{"compound": "monoclinic Ba2Sr3CaO6", "space_group": "C2/m", "method": "r2SCAN0", "remark": "doubtful: it includes the strain energy of another functional's geometry", "energy of mixing ΔE_mix (reference states: SrCaO2 and BaSrO2, both in space group P4/mmm) [meV atom⁻¹]": 2.286}